Computed values

the reaction Si2H6* → SiH3SiH2* + H* on Si-terminated PtSi(011) (axes b < a < c) precovered with 6.3 Cl per nm², 1.58 nm² cell
functional: RPBE//rev-vdW-DF2
remark: not checked against measurements; the surface itself rearranges
reaction energy with each species adsorbed separately: 0.99 eV

fluorinated bixbyite Y2O3(111), with 3.1 F per nm², ligand transfer F* + SiHCl(CH3)2 → Cl* + SiHF(CH3)2, which hands Cl to a top Y atom (originally bonded to 3 O and 3 F), 1.94 nm² cell
functional: ωB97M-V//r2SCAN+rVV10
remark: not checked against measurements
energy of the separated products relative to the separated reactants: -0.40 eV
energy of the adsorbed products relative to the separated reactants, before desorption: -1.24 eV
product desorption energy: 0.83 eV

reaction cyclo[C(CH3)N(CH3)SiHN(CH3)]* → SiHN(C(CH3)(NCH3))(CH3)* on Ni/Si-terminated NiSi(010) (axes b < a < c)
functional: r2SCAN+rVV10//rev-vdW-DF2
remark: not checked against measurements
reaction energy with each species adsorbed separately: -0.16 eV

the reaction CCCHC(C)O* → CCCHCC* + O* on Al/Cu-terminated θ-CuAl2(101)
functional: rev-vdW-DF2
remark: not checked against measurements
reaction energy with each species adsorbed separately: -0.78 eV

clean InN(0001)-2×2 with In adatoms, reaction HCl(g) → Cl* + H* (dissociative adsorption; Cl goes to the In adatom and H to the In rest atom) at an adatom and the nearest rest atom (bare In and bare In), 1.30 nm² cell
functional: HSE06-D3(BJ)//r2SCAN+rVV10
remark: not checked against measurements; its electronic state is in doubt; the path was followed in a higher electronic state
reaction energy relative to the separated reactants: -1.80 eV

C2H2* → 2 CH* on Al-terminated Ni2Al3(10-11)
functional: optB88-vdW//rev-vdW-DF2
remark: not checked against measurements
reaction energy with each species adsorbed separately: -1.43 eV

the reaction N2H4* → 2 NH2* on Ru(10-15) precovered with 1.2 dmpd per nm², 1.69 nm² cell, dmpd: 2,4-dimethylpentadienyl
functional: rev-vdW-DF2
remark: not checked against measurements
reaction energy with each species adsorbed separately: -2.43 eV

OH-covered a-SiO2 with 4.1 OH nm⁻², reaction O-H* + O-POCl2* → (O)2POCl* + HCl (later ligand exchange; following O-H* + POCl3 → O-POCl2* + HCl; the grafted P is bonded to one O of the surface), surface cell area 1.45 nm²
functional: ωB97M-V//r2SCAN+rVV10 with a CCSD(T) cluster correction
remark: not checked against measurements; one patch of a glass that a learned potential made
reaction energy to the separated products: 0.14 eV
ΔE_rxn (adsorbed products, before desorption): -0.09 eV
desorption energy of the gaseous product: 0.24 eV

In2O3 in non-crystalline form, reaction In-O + H2 → In-H + H-O of one molecule with one In-O bond, lowest-lying among such bonds considered
functional: PBE0-D3(BJ) on r2SCAN+rVV10 geometries
remark: the same calculation in r2SCAN+rVV10 missed its lab check on reaction energies; a learned potential made the glass; the search is unsure in glasses with a metal; reducing the cations instead may be far more favourable; the attacked bond doesn't fully break
Δ_rE relative to the infinitely separated molecule and glass, negative if exoergic: -0.59 eV

the reaction CH3CH2CCH* → CH3CH2CC* + H* on Co/Si-terminated CoSi2(110)
functional: r2SCAN+rVV10//rev-vdW-DF2
remark: not checked against measurements
reaction energy with each species adsorbed separately: 0.89 eV

reaction Zr(N(CH3)2)* → Zr* + N(CH3)2* on Al-terminated D023-ZrAl3(110)
functional: RPBE//rev-vdW-DF2
remark: this method puts whole depositions too far uphill
reaction energy with each species adsorbed separately: 0.25 eV

the reaction SiH3Cl* → SiH3* + Cl* on Si-terminated Mo3Si(110) precovered with 7.4 Br per nm², 1.35 nm² cell
functional: RPBE//rev-vdW-DF2
remark: not checked against measurements; the layer rearranges into a higher form than its reference, and a lower one may exist; an adsorbed state may be short-lived
reaction energy with each species adsorbed separately: 2.26 eV

the reaction Al(CH3)3* + RuCl4* → Al(CH3)3Cl* + RuCl3* on Al/Ru-terminated RuAl(110)
functional: optB88-vdW//rev-vdW-DF2
remark: this method puts whole depositions too far uphill
reaction energy with each species adsorbed separately: 1.15 eV

hydroxylated h-La2O3(0001) with 10.0 OH/nm², reaction OH* + HCOOH → O2CH* + H2O (surface group's replacement), surface cell area 1.20 nm²
functional: RPBE//r2SCAN+rVV10
remark: not checked against measurements
ΔE_rxn from the separated reactants to the separated products, at the most favourable site found: -0.57 eV

ScF3(100), fivefold site, ligand transfer F* + AlCl(CH3)2 → CH3* + AlFCl(CH3), which hands CH3 to a top Sc atom (originally bonded to 5 F; already with 2 CH3 in place of as many F), surface unit cell of 1.62 nm²
functional: HSE06-D3(BJ)//r2SCAN+rVV10
remark: not checked against measurements; other bonds change too; the product has a lower form
energy of the separated products relative to the separated reactants: 1.54 eV
product desorption energy: 1.29 eV

CH3NH2* → CH3NH* + H* on the Si-terminated Mo5Si3(110) surface
functional: optB88-vdW//rev-vdW-DF2
remark: not checked against measurements
reaction energy with each species adsorbed separately: -0.90 eV